tetragonal Sc2TiN3 (#139); r2SCAN+rVV10; minimum ħω_p over polarizations: 5.00 eV; intermediate principal plasma energy normalized to the largest: 1; solar absorptance αs (flat surface): 54 %; daylight transmittance at a film thickness of 10 nm: 71 %; −ε1/ε2 at 633 nm: 0.00; reflectance (633 nm): 12 %
rhombohedral Y2(CN2)3 (#167); hybrid DFT (HSE06); calculated energy gap: 5.25 eV
rhombohedral MgZr2 (#166); optB86b-vdW; E_f: 0.05 eV per atom
rhombohedral Sn4As3 (#166); DFT-PBEsol; net magnetic moment μ: 0.00 μB/atom
tetragonal Zr2Be2Hg (#127); DFT (r2SCAN); net magnetic moment μ: 0.00 μB/atom
orthorhombic Ga2AlN3 (#44); DFT (r2SCAN); theoretical density: 5.21 g cm⁻³; formation energy with respect to competing phases: 12 meV atom⁻¹; atomisation energy per atom: 4.89 eV per atom
Ca3UO6 (P21/c); hybrid DFT (HSE06); E_f: -3.27 eV per atom [expt.: Ca3UO6 (phase not stated): formation enthalpy -3305.4 kJ/mol (298.15 K, solution calorimetry)]
rhombohedral Mn3WO6 (#148); r2SCAN+U; net magnetization μ₀M with unconstrained spin directions: 0.00 T; ΔE = E(FM) − E(lowest order, noncollinear included): 14 meV per magnetic atom
Co4MnS8 (C2/m); DFT (r2SCAN); bulk modulus K: 71 GPa
tetragonal Hf5BN4 (#87); DFT (r2SCAN); bulk modulus K: 255 GPa
CsCl-type RuAl; r2SCAN, with independent particles; film extinction coefficient at 193 nm: 0.81; film refractive index at 193 nm: 2.30; layer thickness d (OD = 3, λ = 193 nm): 129 nm
tetragonal Ag2InBSe4 (#82); r2SCANh; εs: 10.4
Mo3Si4 (I4/mmm); DFT (r2SCAN); theoretical density: 6.94 g cm⁻³; formation energy with respect to competing phases: 34 meV atom⁻¹; atomisation energy per atom: 5.49 eV per atom; total DOS at the Fermi energy: 0.24 per eV per atom
triclinic BaY2Si2O7F2 (#2); DFT (r2SCAN); net magnetic moment μ: 0.00 μB/atom
monoclinic Sr4LaTi5O15 (#12); r2SCAN+rVV10; E_f: -3.56 eV per atom
tetragonal LaCu2Ga2 (#139), pair: Cu Ga; a learned potential, in random cells that it relaxed and DFT didn't; ordering energy from a machine-learning potential, with cells relaxed by the potential rather than by DFT: 53 meV atom⁻¹
tetragonal Mg4Te3Se (#115), gap: G0W0, wavelength: 589, thickness: 10000; an independent-particle absorption spectrum (r2SCAN, shifted to G0W0's gap); calculated offset of the absorption edge above Eg: 0.06 eV; 589 nm refractive index: 2.20; birefringence value (Δn) at λ = 589 nm: 0.011
orthorhombic Zr3CuC (#63); r2SCAN, harmonic; min ω_opt(Γ) (r2SCAN, < 0 if imaginary): 91 cm⁻¹; largest vibrational wavenumber at the Brillouin-zone centre (r2SCAN, LO shift omitted): 544 cm⁻¹; lowest phonon frequency at cell-doubling wave vectors from r2SCAN (negative values denote imaginary modes): 52 cm⁻¹; r²SCAN minimum phonon frequency (negative if imaginary, otherwise set to 0): 0 cm⁻¹; upper limit of the r2SCAN phonon spectrum: 550 cm⁻¹; first moment of the normalized r2SCAN phonon density of states: 232 cm⁻¹
hexagonal Ti6Si2B (#189); DFT (r2SCAN); E_f: -0.69 eV per atom
thortveitite (Sc2Si2O7) (C2/m), temperature: 300, mass of: Sc, mass: 88.9; Boltzmann equation in the hybrid HSE06, with Sc's mass set to 88.9; wave-like tunneling fraction of κL at 300 K from the HSE06 Boltzmann transport equation with one element's atomic mass altered: 3.48 %; 4ph share of the total scattering rate of heat-carrying phonons at 300 K (HSE06 phonon BTE, mass substitution on one element): 16.5 %; phonon mean free path at 50% cumulative lattice thermal conductivity at 300 K (BTE, HSE06, one element's mass changed): 48.0 nm; a-axis lattice thermal conductivity at 300 K (BTE, HSE06, atomic mass of one element modified): 9.51 W m-1 K-1; lattice thermal conductivity along the b axis at 300 K from the Boltzmann transport equation in HSE06 with the atomic mass of one element changed: 7.70 W m-1 K-1; c-axis lattice thermal conductivity κl at T = 300 K from Boltzmann transport with the HSE06 hybrid functional and a modified mass for one element: 9.72 W m-1 K-1
trigonal Sc3Pt2 (#164); r2SCAN+rVV10; net magnetic moment μ: 0.00 μB/atom
monoclinic ThTa2O7 (#12), gap: G0W0, wavelength: 589, thickness: 500; r2SCAN with independent particles and G0W0's gap, at 589 nm; refractive index at 589 nm (for photon energies below the direct gap): 2.155; birefringence Δn at 589 nm for a photon energy below the direct gap: 0.103
monoclinic MnIr2(001) surface (#8); DFT (r2SCAN); surface energy per unit area: 2.53 J/m^2
tetragonal Li2ZnSnSe4 (#82); r2SCAN+rVV10; bulk modulus K: 38 GPa
hexagonal DyCu2Al (#194); DFT (r2SCAN); E_f: -0.41 eV per atom
monoclinic YAl7N8 (#8); DFT (r2SCAN); E_f: -1.52 eV per atom
rhombohedral Rb3Au3P2 (#166); PBEsol, with the gap widened to HSE06's; high-frequency dielectric constant with the band gap corrected to the HSE06 value: 6.8; total (electronic + ionic) dielectric constant with the gap shifted to that of HSE06: 12.9
rhombohedral TlBiSe2 (#166), temperature: 600, bands: hse06; Boltzmann transport with scattering in proportion to the density of states (r2SCAN's bands fitted to HSE06's, with spin-orbit coupling); undoped Seebeck coefficient at 600 K (scattering rate proportional to the DOS): -27 μV/K
Ni2ZnB (C2/m); DFT (r2SCAN); atomic volume: 9.9 Å³ per atom
orthorhombic HfCuSi (#62); DFT (r2SCAN); net magnetic moment μ: 0.00 μB/atom
monoclinic Cu2Ga2Te3Se (#5); strained cells' stresses (r2SCAN+rVV10); longitudinal modulus used as AMSET input: 100 GPa
zircon-type LuAsO4; G0W0 with spin-orbit coupling; calculated energy gap: 7.00 eV